Simulation summary

At the HSE06 level, Sr on Hf's site in HfO2 [Pca21] shows a metastable transition level above valence band (0/-1) of 1.29 eV, a metastable transition level below conduction band (0/-1) of 4.79 eV, a metastable transition level above valence band (-1/-2) of 1.08 eV and a metastable transition level below conduction band (-1/-2) of 5.01 eV.